Computed values

formula; space group; case; method; remark; result
PbTiSe3; No. 160; -; LDA; -; average DOS within approximately ±0.2 eV of the Fermi level 0.344 states/eV per atom
RuMo; No. 187; -; PBEsol; -; "average DOS within approximately ±0.2 eV of the Fermi level 0.897 states/eV per atom; average electron speed at the Fermi level 5.090 10⁵ m/s; direction-averaged Drude plasma frequency 7.306 eV; unscreened plasma energy in the basal plane 7.632 eV; c-axis Drude plasma frequency 6.606 eV; ρ_0λ averaged over transport directions 5.863 10⁻¹⁶ Ω m²"
costibite cobalt sulfoantimonide; No. 31; -; PBEsol; -; average DOS within approximately ±0.2 eV of the Fermi level 0.173 states/eV per atom
TiVSi4; F222; -; SCAN; -; average DOS within approximately ±0.2 eV of the Fermi level 0.308 states/eV per atom
NbC; Fm-3m; on the lattice of HfC; WC+SOC; -; "average DOS within approximately ±0.2 eV of the Fermi level 0.425 states/eV per atom; average electron speed at the Fermi level 7.172 10⁵ m/s"
GaAlBi2; P3m1; -; PBEsol; -; average DOS within approximately ±0.2 eV of the Fermi level 0.041 states/eV per atom
V2O5 (vanadia); No. 139; at 1.5 GPa; PBE; -; average DOS within approximately ±0.2 eV of the Fermi level 0.307 states/eV per atom
ReFeAs; P-62m; at 10 GPa; PBE; -; "average DOS within approximately ±0.2 eV of the Fermi level 0.679 states/eV per atom; spin polarization near E_F 25.30 %; largest single-site spin moment (m_max) 0.320 Bohr magnetons"
Sn4ZnSe5; No. 139; at 6 GPa; PBE; doubtful; average DOS within approximately ±0.2 eV of the Fermi level 0.138 states/eV per atom
Hf2VTiSi4; No. 6; -; PBEsol; -; average DOS within approximately ±0.2 eV of the Fermi level 0.486 states/eV per atom
Ba2GaSbO6; No. 123; -; optB88-vdW; doubtful; average DOS within approximately ±0.2 eV of the Fermi level 0.028 states/eV per atom
TiW; No. 221; -1.2% uniaxial strain parallel to [111]; RPBE; -; "average DOS within approximately ±0.2 eV of the Fermi level 1.718 states/eV per atom; average electron speed at the Fermi level 4.334 10⁵ m/s; strain-induced change in total energy 1.203 meV per atom; uniaxial stress (tension positive) -1.718 GPa"
Ti2HfCN2; No. 44; -0.5% uniaxial strain parallel to [100]; PBEsol; -; "average DOS within approximately ±0.2 eV of the Fermi level 0.359 states/eV per atom; strain-induced change in total energy 0.388 meV per atom; uniaxial stress (tension positive) -2.307 GPa"
Hf2TiN3; No. 139; +4.5% [110]/[001] shear strain; PBE; -; "average DOS within approximately ±0.2 eV of the Fermi level 0.335 states/eV per atom; strain-induced change in total energy 8.829 meV per atom; shear stress σ_s 5.532 GPa"
Mg2CuGeO4; Cm; -; r2SCAN+rVV10; -; average DOS within approximately ±0.2 eV of the Fermi level 0.314 states/eV per atom
Si3C; R3m; -1% uniaxial strain along [0001]; PBEsol; -; "average DOS within approximately ±0.2 eV of the Fermi level 0.219 states/eV per atom; average electron speed at the Fermi level 7.967 10⁵ m/s"